gaseous SeH(hmds)⁺, doublet, cation of: (bis(trimethylsilyl)amido)hydridoselenium by ωB97X-D3(BJ) → distance from central Se to ligand H 1.473 Å, Se-N internuclear distance 1.754 Å, H–Se–N interatomic angle 97 degrees